Relaxed structures from a DFT study of Sb on Si's site at the Frank partial of vacancy type in Si (Fd-3m)

They can include metastable forms and reference structures, such as a clean host or a free molecule. Learned potentials proposed many of the starting structures, and made any amorphous part.

The defect in the dipole's cell (SbSi615, charge -1), relaxed in r2SCAN:
616
Lattice="21.269 -20.057 -2.2998 19.0102 20.057 1.6686 0 0 15.3992" pbc="T T T"
Si 31.87 -7.045 -0.552
Si 34.044 -6.04 -0.584
Si 34.062 -3.645 -0.604
Si 29.593 -3.138 -0.598
Si 36.296 -2.782 -0.616
Si 23.003 -13.386 -0.358
Si 23.034 -11.034 -0.363
Si 29.719 -10.593 -0.445
Si 25.262 -10.163 -0.393
Si 25.296 -7.805 -0.396
Si 20.738 -7.302 -0.358
Si 27.487 -6.799 -0.434
Si 20.726 -4.996 -0.355
Si 27.524 -4.423 -0.427
Si 22.927 -4.222 -0.368
Si 18.587 -1.137 -0.371
Si 18.45 -17.276 -0.331
Si 20.721 -16.523 -0.34
Si 20.748 -14.174 -0.337
Si 16.19 -13.325 -0.297
Si 16.202 -10.963 -0.291
Si 18.484 -10.344 -0.327
Si 18.498 -8.025 -0.335
Si 14.018 -6.886 -0.292
Si 14.033 -4.551 -0.328
Si 16.338 -4.172 -0.344
Si 22.72 -1.944 -0.314
Si 24.821 -1.115 -0.272
Si 11.761 -9.722 -0.194
Si 11.729 -7.334 -0.162
Si 24.718 1.149 -0.178
Si 26.951 1.508 -0.211
Si 7.362 -6.058 -0.082
Si 7.395 -3.64 -0.039
Si 9.663 -2.889 -0.046
Si 2.828 -0.382 0.048
Si 7.313 0.438 0.133
Si 9.546 -0.35 0.243
Si 30.818 0.35 1.123
Si 33.043 -0.426 1.213
Si 30.758 -3.885 1.326
Si 32.939 -2.854 1.321
Si 13.172 -1.37 1.277
Si 39.717 -0.378 1.313
Si 37.473 0.397 1.292
Si 30.727 -6.312 1.373
Si 15.449 -1.138 1.433
Si 30.635 2.895 1.392
Si 32.899 3.654 1.373
Si 32.926 6.071 1.411
Si 26.372 -13.258 1.54
Si 26.404 -10.883 1.526
Si 28.58 -9.878 1.487
Si 28.626 -7.489 1.48
Si 24.124 -7.153 1.538
Si 26.314 -3.913 1.523
Si 15.417 1.128 1.53
Si 28.557 7.346 1.489
Si 28.523 9.735 1.519
Si 21.869 -17.287 1.582
Si 24.125 -16.491 1.573
Si 17.326 -14.125 1.62
Si 24.147 -14.128 1.564
Si 19.602 -13.425 1.594
Si 19.627 -11.087 1.593
Si 21.881 -10.322 1.566
Si 15.111 -10.099 1.642
Si 21.897 -7.991 1.563
Si 15.107 -7.754 1.628
Si 17.397 -7.244 1.593
Si 17.417 -4.946 1.581
Si 24.114 -4.828 1.552
Si 19.635 -4.228 1.574
Si 12.964 -3.659 1.595
Si 19.6 -1.921 1.564
Si 21.744 -1.15 1.622
Si 17.524 1.951 1.6
Si 26.242 4.575 1.642
Si 26.264 6.907 1.609
Si 21.8 10.357 1.649
Si 24.082 10.978 1.614
Si 24.097 13.34 1.626
Si 12.837 -10.652 1.714
Si 25.904 -1.663 1.687
Si 21.68 1.151 1.673
Si 17.349 4.23 1.676
Si 23.938 4.191 1.652
Si 12.766 4.429 1.738
Si 19.55 5.007 1.664
Si 19.542 7.313 1.673
Si 14.985 7.815 1.714
Si 21.782 8.038 1.651
Si 15.021 10.175 1.717
Si 17.249 11.047 1.686
Si 17.284 13.399 1.686
Si 19.54 14.188 1.664
Si 19.572 16.538 1.672
Si 21.844 17.291 1.664
Si 8.415 -7.003 1.827
Si 10.659 -6.374 1.788
Si 10.661 -3.956 1.837
Si 23.821 1.921 1.77
Si 12.795 6.807 1.755
Si 10.566 10.61 1.771
Si 3.982 -3.554 1.913
Si 6.251 -2.806 1.902
Sb 27.746 0.126 1.882
Si 3.999 2.798 1.948
Si 10.689 3.149 1.934
Si 6.231 3.66 1.937
Si 6.244 6.054 1.912
Si 8.417 7.06 1.879
Si 6.199 -0.393 2.032
Si 3.965 0.405 1.984
Si 10.563 0.681 2.222
Si 29.95 -0.734 3.054
Si 12.597 -0.122 3.144
Si 34.067 -3.643 3.247
Si 36.297 -2.781 3.236
Si 36.35 -0.388 3.216
Si 34.121 0.406 3.172
Si 31.867 -7.042 3.299
Si 34.044 -6.035 3.268
Si 29.643 -3.16 3.264
Si 34.045 2.818 3.282
Si 36.313 3.568 3.271
Si 29.636 3.971 3.347
Si 29.719 -10.595 3.405
Si 27.491 -6.793 3.417
Si 27.531 -4.413 3.433
Si 16.444 -1.902 3.378
Si 14.209 1.585 3.45
Si 29.625 6.393 3.391
Si 31.871 7.017 3.352
Si 18.452 -17.274 3.522
Si 20.722 -16.523 3.511
Si 20.749 -14.173 3.514
Si 23.004 -13.385 3.493
Si 23.035 -11.033 3.486
Si 18.485 -10.343 3.524
Si 25.264 -10.161 3.457
Si 18.499 -8.024 3.515
Si 25.301 -7.801 3.456
Si 20.739 -7.301 3.494
Si 20.729 -4.993 3.497
Si 14.033 -4.551 3.522
Si 16.339 -4.172 3.506
Si 22.931 -4.218 3.49
Si 18.586 -1.137 3.479
Si 18.526 1.164 3.528
Si 25.174 7.773 3.539
Si 25.173 10.117 3.531
Si 27.447 10.665 3.463
Si 16.191 -13.323 3.553
Si 16.203 -10.962 3.559
Si 14.018 -6.886 3.559
Si 22.73 -1.939 3.562
Si 20.667 1.936 3.588
Si 27.327 3.698 3.569
Si 13.964 3.872 3.638
Si 20.644 4.242 3.585
Si 16.153 4.825 3.612
Si 22.863 4.961 3.58
Si 16.151 7.152 3.629
Si 22.885 7.26 3.572
Si 18.379 7.998 3.603
Si 18.401 10.33 3.606
Si 13.879 10.896 3.647
Si 20.655 11.098 3.579
Si 13.912 13.273 3.64
Si 20.685 13.437 3.584
Si 16.14 14.143 3.615
Si 22.962 14.14 3.559
Si 16.168 16.506 3.609
Si 18.424 17.302 3.601
Si 11.762 -9.721 3.656
Si 11.729 -7.333 3.688
Si 24.835 -1.116 3.654
Si 24.825 1.15 3.71
Si 11.659 7.503 3.692
Si 11.701 9.892 3.69
Si 7.362 -6.057 3.768
Si 7.394 -3.639 3.81
Si 9.662 -2.889 3.804
Si 9.557 6.325 3.802
Si 2.827 -0.383 3.897
Si 0.584 0.394 3.877
Si 7.366 2.874 3.866
Si 9.542 3.896 3.852
Si 7.313 0.437 3.982
Si 27.088 1.428 3.966
Si 9.546 -0.349 4.091
Si 30.807 0.371 5.014
Si 13.171 -1.37 5.126
Si 33.025 -0.423 5.086
Si 37.485 0.399 5.15
Si 30.731 -6.321 5.232
Si 30.768 -3.899 5.193
Si 32.935 -2.858 5.17
Si 39.724 -0.378 5.166
Si 30.64 2.906 5.232
Si 32.906 3.655 5.225
Si 28.58 -9.879 5.335
Si 28.625 -7.492 5.33
Si 15.448 -1.137 5.283
Si 32.928 6.072 5.262
Si 28.556 7.348 5.34
Si 21.87 -17.288 5.433
Si 24.125 -16.491 5.424
Si 24.147 -14.129 5.414
Si 19.603 -13.422 5.444
Si 26.372 -13.259 5.389
Si 19.63 -11.083 5.443
Si 26.404 -10.883 5.377
Si 21.884 -10.316 5.416
Si 21.904 -7.983 5.414
Si 17.396 -7.246 5.443
Si 24.133 -7.14 5.388
Si 17.415 -4.948 5.431
Si 24.131 -4.812 5.402
Si 19.634 -4.229 5.425
Si 26.323 -3.864 5.378
Si 12.964 -3.658 5.444
Si 19.59 -1.924 5.417
Si 15.416 1.128 5.379
Si 17.523 1.951 5.449
Si 28.524 9.735 5.371
Si 17.326 -14.123 5.47
Si 15.11 -10.1 5.492
Si 15.107 -7.755 5.478
Si 21.729 -1.151 5.481
Si 21.681 1.15 5.519
Si 17.349 4.231 5.525
Si 23.943 4.184 5.502
Si 26.247 4.576 5.493
Si 19.55 5.007 5.514
Si 26.264 6.908 5.459
Si 19.542 7.314 5.522
Si 21.782 8.039 5.501
Si 21.8 10.357 5.498
Si 17.249 11.047 5.535
Si 24.081 10.978 5.464
Si 24.097 13.34 5.475
Si 17.284 13.399 5.535
Si 19.539 14.188 5.514
Si 19.572 16.538 5.523
Si 21.843 17.291 5.513
Si 12.837 -10.653 5.564
Si 10.659 -6.374 5.637
Si 26.081 -1.577 5.56
Si 23.824 1.913 5.616
Si 12.764 4.429 5.588
Si 12.795 6.807 5.603
Si 14.984 7.815 5.562
Si 15.02 10.175 5.566
Si 10.561 10.609 5.62
Si 8.415 -7.003 5.677
Si 10.661 -3.956 5.687
Si 8.416 7.058 5.728
Si 3.982 -3.552 5.762
Si 6.251 -2.804 5.753
Si 3.964 0.404 5.834
Si 3.998 2.797 5.799
Si 10.686 3.147 5.782
Si 6.23 3.658 5.788
Si 6.242 6.051 5.761
Si 6.199 -0.391 5.882
Si 27.711 0.112 5.875
Si 10.558 0.681 6.071
Si 29.737 -0.677 6.836
Si 12.593 -0.121 6.993
Si 34.128 0.412 7.027
Si 34.045 -6.041 7.117
Si 34.065 -3.645 7.099
Si 29.602 -3.151 7.099
Si 36.299 -2.783 7.089
Si 36.353 -0.392 7.066
Si 34.046 2.824 7.137
Si 36.313 3.571 7.122
Si 31.873 -7.05 7.153
Si 16.441 -1.902 7.229
Si 29.629 3.968 7.195
Si 29.627 6.387 7.241
Si 31.871 7.016 7.202
Si 23.003 -13.386 7.342
Si 23.035 -11.034 7.336
Si 29.719 -10.593 7.254
Si 25.262 -10.163 7.306
Si 25.298 -7.805 7.305
Si 20.74 -7.3 7.343
Si 27.486 -6.799 7.266
Si 20.731 -4.993 7.345
Si 27.524 -4.423 7.28
Si 22.933 -4.217 7.336
Si 18.581 -1.137 7.332
Si 14.203 1.586 7.297
Si 27.447 10.667 7.313
Si 18.451 -17.277 7.371
Si 20.721 -16.523 7.361
Si 20.748 -14.174 7.364
Si 16.189 -13.324 7.403
Si 16.202 -10.962 7.409
Si 18.485 -10.343 7.373
Si 18.5 -8.024 7.365
Si 14.017 -6.886 7.408
Si 14.032 -4.552 7.371
Si 16.337 -4.172 7.355
Si 22.751 -1.938 7.401
Si 18.528 1.164 7.376
Si 20.669 1.937 7.434
Si 27.321 3.675 7.412
Si 20.644 4.243 7.434
Si 22.864 4.96 7.427
Si 22.884 7.258 7.421
Si 25.173 7.773 7.389
Si 25.172 10.117 7.38
Si 20.655 11.1 7.428
Si 20.685 13.439 7.433
Si 22.961 14.142 7.408
Si 11.761 -9.721 7.506
Si 11.728 -7.333 7.538
Si 24.86 -1.116 7.472
Si 13.963 3.873 7.487
Si 16.152 4.826 7.46
Si 16.15 7.153 7.478
Si 11.66 7.503 7.54
Si 18.377 7.999 7.452
Si 11.701 9.892 7.537
Si 18.4 10.332 7.455
Si 13.88 10.896 7.497
Si 13.914 13.271 7.488
Si 16.141 14.142 7.464
Si 16.168 16.505 7.46
Si 18.425 17.302 7.452
Si 7.362 -6.057 7.618
Si 24.828 1.15 7.557
Si 7.395 -3.639 7.66
Si 9.663 -2.889 7.653
Si 0.587 0.392 7.73
Si 27.106 1.385 7.719
Si 7.365 2.873 7.715
Si 9.543 3.896 7.702
Si 9.558 6.326 7.652
Si 2.831 -0.383 7.751
Si 7.312 0.437 7.833
Si 9.546 -0.35 7.942
Si 30.751 0.365 8.81
Si 32.989 -0.422 8.912
Si 30.748 -3.885 9.034
Si 32.928 -2.857 9.018
Si 13.166 -1.37 8.976
Si 39.721 -0.379 9.018
Si 37.479 0.397 9
Si 30.729 -6.312 9.076
Si 15.443 -1.138 9.131
Si 30.628 2.902 9.082
Si 32.895 3.655 9.074
Si 32.925 6.072 9.112
Si 26.374 -13.257 9.239
Si 26.405 -10.881 9.225
Si 28.582 -9.877 9.186
Si 28.626 -7.488 9.18
Si 24.132 -7.139 9.237
Si 26.322 -3.86 9.225
Si 15.409 1.128 9.224
Si 28.555 7.347 9.188
Si 28.523 9.735 9.22
Si 21.871 -17.287 9.282
Si 24.127 -16.49 9.273
Si 17.324 -14.125 9.319
Si 24.148 -14.127 9.264
Si 19.601 -13.423 9.293
Si 19.628 -11.084 9.293
Si 21.883 -10.317 9.266
Si 15.11 -10.099 9.341
Si 21.903 -7.984 9.263
Si 15.107 -7.755 9.328
Si 17.397 -7.245 9.292
Si 17.416 -4.947 9.28
Si 24.13 -4.81 9.251
Si 19.634 -4.229 9.273
Si 12.963 -3.659 9.294
Si 19.6 -1.923 9.261
Si 21.743 -1.151 9.32
Si 17.513 1.953 9.29
Si 26.248 4.568 9.334
Si 26.264 6.902 9.305
Si 21.78 8.04 9.347
Si 21.799 10.359 9.346
Si 24.08 10.984 9.31
Si 24.096 13.344 9.323
Si 12.836 -10.652 9.413
Si 26.071 -1.572 9.398
Si 21.682 1.149 9.364
Si 17.347 4.232 9.373
Si 23.942 4.184 9.351
Si 12.765 4.429 9.437
Si 19.548 5.01 9.361
Si 19.539 7.316 9.37
Si 14.985 7.816 9.413
Si 15.021 10.175 9.416
Si 17.249 11.047 9.386
Si 17.284 13.399 9.386
Si 19.54 14.188 9.364
Si 19.572 16.538 9.374
Si 21.844 17.291 9.365
Si 8.415 -7.003 9.527
Si 10.658 -6.374 9.487
Si 10.66 -3.956 9.537
Si 23.824 1.913 9.458
Si 12.795 6.808 9.453
Si 10.568 10.607 9.472
Si 3.983 -3.554 9.613
Si 6.252 -2.806 9.602
Si 4 2.798 9.648
Si 10.689 3.15 9.633
Si 6.232 3.66 9.637
Si 6.244 6.054 9.611
Si 8.418 7.059 9.578
Si 6.201 -0.393 9.733
Si 27.691 0.132 9.694
Si 3.968 0.405 9.685
Si 10.562 0.682 9.922
Si 29.718 -0.664 10.671
Si 12.597 -0.122 10.845
Si 34.058 -3.643 10.946
Si 29.602 -3.13 10.949
Si 36.292 -2.783 10.935
Si 36.331 -0.39 10.909
Si 34.092 0.405 10.865
Si 31.867 -7.043 11.001
Si 34.043 -6.036 10.968
Si 34.038 2.818 10.981
Si 36.309 3.568 10.97
Si 29.625 3.97 11.044
Si 29.719 -10.595 11.105
Si 27.49 -6.791 11.117
Si 27.521 -4.412 11.127
Si 16.439 -1.903 11.075
Si 14.209 1.585 11.149
Si 29.624 6.389 11.091
Si 31.868 7.018 11.052
Si 18.45 -17.275 11.219
Si 20.721 -16.522 11.209
Si 20.749 -14.172 11.213
Si 23.004 -13.383 11.192
Si 23.036 -11.031 11.186
Si 18.483 -10.344 11.223
Si 25.265 -10.159 11.156
Si 18.499 -8.025 11.214
Si 25.3 -7.798 11.155
Si 20.739 -7.301 11.192
Si 20.728 -4.994 11.194
Si 14.032 -4.552 11.221
Si 16.337 -4.173 11.204
Si 22.93 -4.219 11.183
Si 22.747 -1.939 11.248
Si 18.578 -1.137 11.172
Si 18.51 1.164 11.216
Si 25.168 7.785 11.225
Si 25.17 10.125 11.224
Si 27.447 10.666 11.162
Si 16.187 -13.326 11.252
Si 16.201 -10.963 11.258
Si 14.017 -6.886 11.258
Si 24.855 -1.116 11.313
Si 20.646 1.939 11.265
Si 27.318 3.678 11.257
Si 13.964 3.872 11.337
Si 20.641 4.245 11.28
Si 16.153 4.824 11.311
Si 22.86 4.964 11.272
Si 16.151 7.152 11.329
Si 22.881 7.262 11.268
Si 18.379 7.998 11.302
Si 18.401 10.33 11.305
Si 13.88 10.894 11.347
Si 20.655 11.098 11.278
Si 13.914 13.271 11.34
Si 20.686 13.437 11.283
Si 16.141 14.141 11.316
Si 22.963 14.14 11.259
Si 16.169 16.504 11.312
Si 18.425 17.301 11.303
Si 11.761 -9.72 11.355
Si 11.728 -7.333 11.387
Si 24.818 1.15 11.402
Si 11.661 7.501 11.393
Si 11.702 9.89 11.39
Si 7.362 -6.057 11.468
Si 7.395 -3.639 11.51
Si 9.663 -2.888 11.504
Si 27.094 1.388 11.548
Si 9.558 6.325 11.502
Si 2.832 -0.383 11.599
Si 0.591 0.393 11.577
Si 7.367 2.874 11.566
Si 9.544 3.896 11.552
Si 7.315 0.437 11.683
Si 9.548 -0.349 11.792
Si 30.729 0.353 12.667
Si 13.172 -1.369 12.827
Si 32.973 -0.422 12.766
Si 37.479 0.399 12.838
Si 30.729 -6.307 12.927
Si 30.745 -3.878 12.88
Si 32.922 -2.859 12.869
Si 39.72 -0.379 12.86
Si 30.622 2.894 12.927
Si 32.892 3.65 12.922
Si 28.582 -9.877 13.035
Si 28.626 -7.489 13.028
Si 15.45 -1.137 12.982
Si 32.923 6.069 12.96
Si 28.555 7.345 13.04
Si 21.869 -17.287 13.131
Si 24.125 -16.49 13.123
Si 24.147 -14.128 13.113
Si 19.602 -13.422 13.142
Si 26.373 -13.257 13.088
Si 19.629 -11.084 13.142
Si 26.405 -10.881 13.076
Si 21.883 -10.317 13.115
Si 21.903 -7.984 13.112
Si 17.395 -7.247 13.142
Si 24.131 -7.14 13.087
Si 17.413 -4.949 13.13
Si 24.127 -4.812 13.098
Si 19.631 -4.231 13.121
Si 26.317 -3.859 13.075
Si 12.964 -3.658 13.145
Si 19.585 -1.925 13.106
Si 15.418 1.129 13.079
Si 17.525 1.951 13.148
Si 26.256 6.929 13.141
Si 28.524 9.734 13.071
Si 17.325 -14.124 13.168
Si 15.109 -10.101 13.191
Si 15.105 -7.756 13.177
Si 26.074 -1.568 13.236
Si 21.723 -1.151 13.157
Si 21.64 1.15 13.197
Si 17.348 4.23 13.224
Si 23.935 4.192 13.198
Si 26.236 4.604 13.157
Si 19.549 5.007 13.212
Si 19.542 7.314 13.222
Si 21.782 8.039 13.199
Si 21.8 10.358 13.197
Si 17.25 11.045 13.236
Si 24.082 10.978 13.162
Si 24.097 13.34 13.175
Si 17.285 13.397 13.235
Si 19.541 14.187 13.214
Si 19.574 16.536 13.223
Si 21.845 17.29 13.214
Si 12.835 -10.653 13.263
Si 10.659 -6.375 13.337
Si 23.77 1.923 13.274
Si 12.767 4.427 13.289
Si 12.796 6.805 13.304
Si 14.985 7.813 13.263
Si 15.021 10.173 13.266
Si 10.563 10.607 13.321
Si 8.415 -7.003 13.376
Si 10.661 -3.956 13.387
Si 8.418 7.057 13.428
Si 3.983 -3.554 13.463
Si 6.252 -2.805 13.453
Si 27.701 0.133 13.501
Si 3.967 0.405 13.535
Si 4 2.798 13.498
Si 10.687 3.147 13.483
Si 6.231 3.659 13.488
Si 6.243 6.052 13.461
Si 6.201 -0.392 13.583
Si 10.561 0.681 13.773
Si 29.706 -0.658 14.56
Si 36.345 -0.39 14.75
Si 12.597 -0.12 14.695
Si 34.116 0.411 14.7
Si 34.042 2.824 14.83
Si 36.31 3.57 14.819
Si 16.445 -1.902 14.928
Si 29.632 3.958 14.897
Si 29.627 6.382 14.942
Si 31.87 7.015 14.901
Si 14.211 1.585 15
Si 27.447 10.666 15.012
Si 18.528 1.164 15.078
Si 20.669 1.936 15.135
Si 27.308 3.765 15.083
Si 20.642 4.242 15.133
Si 22.86 4.963 15.125
Si 22.884 7.261 15.121
Si 25.173 7.773 15.086
Si 25.172 10.116 15.08
Si 20.656 11.098 15.129
Si 20.686 13.437 15.134
Si 22.963 14.14 15.109
Si 13.964 3.872 15.188
Si 16.154 4.824 15.161
Si 16.152 7.152 15.18
Si 11.66 7.502 15.241
Si 18.38 7.997 15.153
Si 11.702 9.891 15.238
Si 18.401 10.33 15.155
Si 13.88 10.895 15.197
Si 13.914 13.271 15.187
Si 16.141 14.141 15.163
Si 16.167 16.504 15.158
Si 18.424 17.301 15.15
Si 0.584 0.393 15.425
Si 7.365 2.873 15.415
Si 9.544 3.896 15.402
Si 9.558 6.326 15.353
